Computed values

With r²SCAN+rVV10, we obtain for the band of the Si-O stretch of OH bonded to Si (the higher in wavenumber of 2 such; 2 modes per cell) at the reacting site before the step O-H* + O-Hf(C5H5)(NMe2)2* → (O)2Hf(C5H5)(NMe2)* + HNMe2 (earlier: HfCp(NMe2)3 binds at O-H and loses NMe2 as HNMe2) on amorphous SiO2 with 4.1 OH per nm² (1.5 nm² cell) (remark: one small patch, and a learned potential made the glass) an avg. bond length (stretching bonds) of 1.601 Å, a Cartesian force constant of the bonded pair projected onto the bond axis of 30.5 eV/Å² and an assigned motion's contribution to the vibrational band of 68 %.
With optB86b-vdW on r²SCAN geometries, we obtain for Ge replacing Nb (Ge_Nb) in niobium trialuminide (NbAl₃) (space group I4/mmm, no. 139) (remark: not checked against measurements) a heat of solution of germanium (references: bulk Ge and bulk Nb) of 3.75 eV.
With LAK on r²SCAN+rVV10 geometries, we obtain for HfS₂ (P-3m1) with Cl replacing 5.56% of the S atoms, i.e. 1.7×10²¹ Cl atoms per cm³ (layered bulk, neutral dopants in a periodic supercell, undoped r2SCAN+rVV10 lattice parameters, without SOC) (remark: the same calculation in HSE06 missed its lab check) a rigid-band optical mass m*_opt along c of the undoped crystal at matched electron density of 8.10 m_0 and a conductivity effective mass perpendicular to c (pristine host, rigid-band model, same electron density) of 0.517 m_0.
With HSE06, we obtain for near-interface oxygen vacancy in a-La₂O₃/a-HfO₂ (4-coordinated site (all La) in amorphous La₂O₃, 2.3 Å away from interface 1) (remark: one site in one model; this method missed its lab check) an A_iso(139La) of the atom with the highest spin population, q = +1 of 217.5 MHz.
With HSE06, we obtain for a C–Y defect pair (C_O–Y_Al) in sapphire (alumina) (charge +3, spin 1/2, about C1 symmetry, nucleus: O with 1 C at 1.41 Å, 2 Al at 1.91 to 2.11 Å and 1 Y at 2.39 Å, 1.41 Å from the atom with the most spin) a ¹⁷O A_iso of -7.83 MHz, an electron–nuclear dipolar coupling constant T for ¹⁷O (A∥ = A_iso + 2T) of -12.8 MHz, a ¹⁷O nuclear quadrupole coupling e²Qq/h of -7.94 MHz, a quadrupolar asymmetry parameter η_Q of 0.24, a spin density integrated over the atom's Voronoi cell of 0.068 electrons and a l = 0 projected spin population in the atom's PAW sphere of 0.001 electrons.
Calculations on the reaction Co(iPr-amd)2* → Co(CH3CH(CH2)NC(CH3)NCH(CH3)CH3)(iPr-amd)* + H* on Co/Si-terminated CoSi(100) precovered with 0.6 iPr-amd per nm² (1.56 nm² cell, iPr-amd: N,N'-diisopropylacetamidinate) with harmonic transition-state theory on RPBE//rev-vdW-DF2 (remark: an adsorbed state may be short-lived; the barrier may be far too high, as the path may not begin at the reactant's lowest pose; may be too fast, as any rise to the separated fragments isn't counted; may be bound too weakly, as this method favours another spin; the reactant is unbound in this method, so this means little) yield a log10 k_f(200 °C) in s⁻¹ of -7.8, a log10 k_f(300 °C) in s⁻¹ of -4.4 and a log10 k_f(400 °C) in s⁻¹ of -2.0.
With r²SCAN+rVV10, we obtain for a capacitor at V = 0 (film: wurtzite Al₀.₆₇Sc₀.₃₃N (0001), both electrodes: TiN (111) with Ti termination) (8 cation planes thick, ordered alloy with zigzag chains of the rarer cation, rock-salt TiN strained to fit the film, single domain, with Ga in place of all the outermost cations at its top interface, polarized toward the top interface) (remark: not checked against measurements; the electrode is strained by up to 5.6%; an interface reacted) an n-type Schottky barrier shift at the top interface with respect to the stoichiometric case of -1.17 eV.
Calculations on the ligand transfer Cl* + Zn(CH3)2 → CH3* + ZnCl(CH3), which hands CH3 to a top Cu atom (originally bonded to 3 Cl) on CuCl(110) (1.60 nm² cell) with r²SCAN+rVV10 (remark: this method missed its lab check on barriers; a lower path may exist; the product has a lower form; the whole slab distorted, so it may not be the real surface) yield an effective activation energy E_a,eff (largest uphill climb from any state to a later one, desorption included) of 1.75 eV.
With r2SCAN, we obtain for interstitial O near the a-Al₂O₃/a-In₃GaZn₂O₈ interface (2.7 Å into the amorphous In3GaZn2O8 from interface 1, bonded to 1 In + 1 O + 1 Zn at charge +1, bonded to 2 Ga + 1 In at charge -2, Fermi level at the VBM of amorphous In3GaZn2O8, against O2 molecules) (remark: one site in one model; the defect moves or rebonds away from this site; not converged with the cell's size; not checked against measurements) a defect formation energy in charge state 0 of 0.88 eV.
Calculations on gaseous SiCl4(PMe3) (name: tetrachloro(trimethylphosphine)silicon) with binary-encounter-Bethe (BEB) theory on G0W0 levels//ωB97X-D3(BJ) (remark: this method missed its lab check) yield a maximum total electron-impact ionization cross section of 30.2 Å².
With r²SCAN with semicore states, we obtain for an O atom (bonded to 3 Ga at 1.83 to 2.00 Å) in a-Ga-Zn-O (cation ratio Ga:Zn = 5:1) (defect-free, melt-quenched sample 4) (remark: such values missed their lab check; a learned potential made the glass; the sign means little, as η is near 1) a C_Q(¹⁷O) of 4.34 MHz.
Calculations on a Ga dangling bond (backed by three As) near the interface of Al2O3 on In0.5Ga0.5As(110) (1.2 Å into the In0.5Ga0.5As from interface 1, the upper (110) face of In0.5Ga0.5As against Al2O3, total charge 0, reaction: Ga-H + H2O → Ga-OH + H2) with r²SCAN+rVV10 (remark: one path at one site in one model; not checked against measurements) yield an energy barrier from the initial state to the transition state of 0.82 eV.
Calculations on Be on Si's site next to Mg on Si's site in 4H-SiC (space group P63mc) (4H polytype, charge 0, spin 1, on the hexagonal site of Si and the hexagonal site of Si, about C1 symmetry, nucleus: C with 3 Si at 1.86 to 1.90 Å, 5.52 Å from the atom with the most spin) with r²SCAN on HSE06 geometries (remark: may be spin-contaminated; in a test radical the isotropic part was over 25% off the all-electron value) yield a ¹³C isotropic hyperfine parameter a_iso of -25.6 MHz and an anisotropic ¹³C HFC A_aniso (A∥ = A_iso + 2A_aniso) of -12.2 MHz.
Calculations on a Ga atom (bonded to 4 O; 3.76 Å from the defect) at an O vacancy holding two H (charge +2; as one H on metal and a hydroxyl; the missing O was bonded to 3 Ga; nearest metals Ga at 1.7 Å, Ga at 2.1 Å, Ga at 2.9 Å, Ga at 3.3 Å and Ga at 3.4 Å) in amorphous Ga2O3 with HSE06 on r²SCAN geometries (remark: such values missed their lab check; a learned potential made the glass) yield a gallium-71 quadrupolar coupling C_Q of -27.3 MHz.
With ωB97M-V/SMD//B3LYP-D4, we obtain for the aqueous cleavage of the Zn-Te bond of Zn(OH)(H2O)2-TeH (a cluster model of ZnTe) by water (3 further explicit waters, in pure water, hydrolysis) (remark: this method missed its lab check; the change with temperature is unreliable; the vibrations don't confirm a saddle; the metal has fewer neighbors than in many solids, so may react far more easily than its film; the metal may hold too few waters; ωB97M-V's barriers on metals are below measured ones) a free energy of activation ΔG_act (80 °C, max. rise from reactants or any prior minimum) of 54.1 kJ/mol, a log₁₀(k_TST/s⁻¹) per bond (pure H₂O, 80 °C) of 4.9, a free energy of activation ΔG_act (160 °C, max. rise from reactants or any prior minimum) of 70.1 kJ/mol and a log₁₀(k_TST/s⁻¹) per bond (pure H₂O, 160 °C) of 4.5.
With RPBE ΔSCF on r²SCAN+rVV10 geometries, we obtain for a surface Si atom (bonded to 2 Si and 4 Ti, and to Si of the adsorbate; 0.1 Å above the adsorbate-free surface's top heavy atom; one of 2 alike) beside reacted SiH3Cl (split into SiH3 (on Si and Ti) and Cl (on Ti)) on bare, unpassivated (001) surface of the C54 polymorph of TiSi₂ (adsorbed at an areal density of 0.64/nm²) (remark: its lab check passed, but had no case like this; the thin slab distorts; the surface is metastable, as it has a lower form; other products may be lower) a BE(Si 2p3/2) relative to the Fermi edge with single-line experimental calibration of 99.24 eV and a Si 2p3/2 chemical shift referenced to the substrate's own Si 2p3/2 line of 0.16 eV.
Calculations on gas-phase PtF(2,4-pentanedionato) → PtF + 2,4-pentanedionato (acac: acetylacetonato) with B2GP-PLYP-D3(BJ)//ωB97X-D3(BJ) (remark: not checked against measurements) yield a bond dissociation energy at 0 K of 3.94 eV.
Calculations on gaseous CoOCl2 (name: dichlorooxocobalt) with binary-encounter-Bethe (BEB) theory on G0W0 levels//ωB97X-D3(BJ) (remark: not checked against measurements) yield an electron-impact total ionization cross section (TICS) at 12 eV of 0.0239 Å², an electron-impact total ionization cross section (TICS) at 15 eV of 1.11 Å², an electron-impact total ionization cross section (TICS) at 20 eV of 3.41 Å², an electron-impact total ionization cross section (TICS) at 30 eV of 6.64 Å², an electron-impact total ionization cross section (TICS) at 50 eV of 9.68 Å² and an electron-impact total ionization cross section (TICS) at 70 eV of 10.6 Å².
Calculations on an O atom (bonded to 1 In and 3 Zn; 3.14 Å from the defect) (the higher in coupling of 2 such) at an O vacancy (charge 0; the missing O was bonded to 1 In, 1 Ga and 2 Zn; nearest metals Ga at 1.4 Å, Zn at 1.6 Å, Zn at 1.7 Å, In at 2.7 Å and Zn at 3.3 Å) in amorphous InGaZnO_x (In/Ga/Zn molar ratio 5/1/6) with LAK on r²SCAN geometries (remark: such values missed their lab check; a learned potential made the glass; the sign means little, as η is near 1) yield a C_Q(¹⁷O) of 1.22 MHz.
Calculations on a Ge vacancy near the interface of HfO2/SiO2 on Si0.75Ge0.25(001) strained to Si (7.3 Å into the Si0.75Ge0.25 from interface 4, the lower (001) face of Si0.75Ge0.25 against SiO2, at a site bonded to 1 Ge + 3 Si) with HSE06 (remark: one site in one model; one charge is only metastable; a nearby site is lower; a lower state of another sort isn't counted; not converged with the cell's size; this method missed its lab check) yield a Fermi level position above the Si₀.₇₅Ge₀.₂₅ VBM where the stable charge state changes between +2 and +1 of -0.34 eV, a trap depth below the Si₀.₇₅Ge₀.₂₅ conduction band edge, +2/+1 transition of 1.25 eV, a defect level (+2/+1) above E_V of a-HfO₂ of 3.13 eV, a (+2/+1) charge transition level below the CBM of amorphous HfO₂ of 2.42 eV, a defect level (+2/+1) above E_V of a-SiO₂ of 3.70 eV and a (+2/+1) charge transition level below the CBM of amorphous SiO₂ of 3.77 eV.
Calculations on HCOOH(ads) → COOH(ads) + H(ads) on acetylacetonate-covered Ru(101̄5) (1.8 ligands/nm²) (1.69 nm² cell, acac: acetylacetonate) with rev-vdW-DF2 (remark: this method missed its lab check on clean surfaces' barriers; the clean surface was searched harder than the layer; the saddle is mainly another motion than the bond's breaking; the clean surface's value is doubtful; the clean surface's cell may differ in width) yield a transition-state energy relative to that on the clean surface, both referenced to the gas phase of -0.23 eV.
With r²SCAN+rVV10, we obtain for a shorted capacitor of polar (Pca21) Hf0.5Zr0.5O2 (001) between W(110) electrodes (8 cation planes thick, ordered alloy, bcc W strained to fit the film, abrupt single-domain model, polarization counted from cubic fluorite, polarized from bottom to top, with one added O atom in the bottom electrode, one per 79 Å², neutral cell, planes counted from the interface that the polarization points away from) (remark: not checked against measurements; the added atom left the layer that it was put in) an average Bader charge of the cations in cation plane 1 of 2.46 e, an average Bader charge of the cations in cation plane 2 of 2.67 e, an average Bader charge of the cations in cation plane 3 of 2.67 e, an average Bader charge of the cations in cation plane 4 of 2.67 e, an average Bader charge of the cations in cation plane 5 of 2.67 e and an average Bader charge of the cations in cation plane 6 of 2.67 e.
Calculations on a single Au adatom at an A step (with a square microfacet) of Hf(0001) with PBEsol yield a nearest-neighbour distance to Hf at the foot of the step of 2.75 Å and an absolute value of the Hirshfeld magnetic moment at the step's foot of 0.00 μB.
Calculations on an O atom (bonded to 3 Ga; 2.99 Å from the defect) at an O vacancy (charge 0; the missing O was bonded to 2 Ga and 1 Zn; nearest metals Ga at 1.4 Å, Ga at 1.7 Å, Zn at 2.1 Å, Ga at 3.5 Å and Ga at 3.8 Å) in amorphous Ga-Zn oxide (Ga:Zn = 2:1) with r2SCAN (remark: such values missed their lab check; a learned potential made the glass) yield a C_Q(¹⁷O) of 4.69 MHz and a η_Q of 0.67.
Calculations on the reaction SiCl4* → SiCl3* + Cl* on Ni/Si-terminated NiSi(111) precovered with 0.6 iPr-dad per nm² (1.54 nm² cell, iPr-dad: 1,4-diisopropyl-1,4-diazabutadiene) with rev-vdW-DF2 (remark: this method missed its lab check on clean surfaces' barriers; the saddle is mainly another motion than the bond's breaking; the clean surface's cell may differ in width) yield a transition-state energy relative to that on the clean surface, both referenced to the gas phase of -0.24 eV.
With r²SCAN ΔSCF on r²SCAN+rVV10 geometries, we obtain for a C atom (in C11H24N3Zr; bonded to H, 2 C and Zr; one of 5 alike) of reacted ZrCp(NMe2)3 (turned into C11H24N3Zr (with H from the slab, on O)) on Si₀.₅Ge₀.₅(100) with all dimers as OH–Si–Ge–H, alternating in orientation along the row (adsorbed at an areal density of 0.82/nm²) (remark: its lab check passed, but had no case like this; one random arrangement of the alloy; other products may be lower) a C 1s binding energy (referenced to the vacuum level of the adsorbate-free surface, calibrated to one measured line) of 289.30 eV.
With r²SCAN+rVV10, we obtain for the reaction Nb-O + HBr → Nb-Br + H-O of one molecule with one Nb-O bond in amorphous Nb₂O₅ network (post-reaction structure for one scissile bond (2.09 Å, chosen for a low TS), attacked Nb center bound to 5 O, leaving-group O to 2 Nb at 127° to the scissile bond) (remark: a learned potential made the glass; other bonds change too; the molecule falls apart with no barrier; the attacked bond doesn't fully break) a net Bader charge of the niobium atom under attack of 2.79 e, an AIM charge on the departing oxygen atom of -1.26 e, a Bader charge of the bromine from the molecule of -0.59 e and an atoms-in-molecules (AIM) net charge of the transferred hydrogen of 0.64 e.
Calculations on the reaction Si-O + HCl → Si-Cl + H-O of one molecule with one Si-O bond in a-SiOCN (11 at.% H, Si₄₀O₄₀N₁₈C₁₀H₁₄ supercell) (at one 1.63 Å bond picked for a low transition state and for a low product, with the attacked Si bonded to 4 O, and the leaving O to 2 Si at an angle of 144° to the bond, at the transition state) with r²SCAN+rVV10 (remark: the glass is a bond-switching model) yield an imaginary frequency (rest of the glass fixed) of 60 cm-1, a separation between the Si under attack and the departing O of 1.79 Å, a Si···Cl separation of the attacked centre and the guest molecule's Cl of 2.66 Å, a separation between the incoming molecule's Cl and the transferred H of 1.78 Å and an interatomic distance between the departing O and the migrating H of 1.07 Å.
Calculations on vacancy-compensated Y-doped Pca2₁ HfO₂ (Y on 12.5% of cation sites, vacancies on 3.12% of O sites) with the dopants filling adjacent cation planes normal to b in turn (zero stress, Hf₂₈Y₄O₆₂ supercell, single domain, axis 1 ∥ long axis, axis 3 ∥ P (fluorite reference)) with PBEsol (remark: not checked against measurements) yield a piezoelectric charge coefficient (d33) of -1.6 pm/V, a piezoelectric charge coefficient (d31) of -1.2 pm/V, a piezoelectric charge coefficient (d32) of -2.3 pm/V, a piezoelectric charge coefficient (d15) of 0.0 pm/V, a piezoelectric charge coefficient (d24) of 7.6 pm/V and a d33,f (clamped film, along c) of -2.72 pm/V.
Calculations on gaseous NbCl5(NCMe)⁺ (doublet, cation of: (acetonitrile)pentachloroniobium) with ωB97X-D3(BJ) yield a center-to-ligand d_min(Nb–Cl) of 2.210 Å, a longest Nb–Cl distance from the central atom to a ligand of 2.439 Å, a Nb–N interatomic distance of 2.277 Å, a smallest angle between two Nb–Cl bonds at the same Nb atom of 63 degrees, a largest ∠Cl–Nb–Cl of 153 degrees and a smallest Cl–Nb–N bond angle of 80 degrees.
Calculations on silicon-doped AlP (F-43m) with a dopant concentration of 7.6×10²⁰ atoms/cm³ (3.12% of the aluminum replaced) (neutral dopants on a regular lattice, r2SCAN cell of the dopant-free crystal, SOC off) with r2SCAN (remark: not checked against measurements) yield a penetration of the Fermi level into the rigid conduction band of the undoped host filled with as many electrons of 0.352 eV and a N(E_F) of the undoped host with rigid bands filled to the same electron concentration of 3.8e+21 per eV per cm³.
Calculations on the aqueous cleavage of the Si-O bond of SiF3-OSiH3 (a cluster model of SiO2) by H3PO4 with H3O⁺ (3 further explicit waters, etchant at 1 mol/L, its parts already together, associative path) with PBE0-D3(BJ)/SMD//B3LYP-D4 (remark: this method missed its lab check; the change with temperature is unreliable; rough, as its top isn't a saddle) yield a log10(k_Eyring/s⁻¹) per bond at 80 °C with 1 mol/L pre-associated etchant of 2.7 and a log10(k_Eyring/s⁻¹) per bond at 160 °C with 1 mol/L pre-associated etchant of 2.8.